{"formula": "clean TiN(100)", "case": "surface Ti atom (bonded to 5 N, and to Br of the adsorbate; 0.1 Å above the adsorbate-free surface's top heavy atom; one of 2 alike) beside reacted Br2 (split into 2 × Br (on Ti)), adsorbate coverage of 0.86 per nm²", "xc": "RPBE ΔSCF on r2SCAN+rVV10 geometries", "remark": "its lab check passed, but had no case like this; other products may be lower", "Ti 2p3/2 CLS relative to the substrate component [eV]": 0.40}
{"formula": "bare anatase TiO2(101)", "case": "surface Ti atom (bonded to 5 O, and to O of the adsorbate; 0.7 Å below the adsorbate-free surface's top heavy atom; one of 3 alike) beside the adsorbed product of the step Ti(OiPr)4 → Ti(OiPr)3* + OiPr*, coverage 0.86 per nm²", "xc": "HSE06 ΔSCF on r2SCAN+rVV10 geometries", "remark": "its lab check passed, but had no case like this; the product may have lower forms; less sure for a transition metal in a compound", "Ti 2p3/2 CLS relative to the substrate component [eV]": -0.07}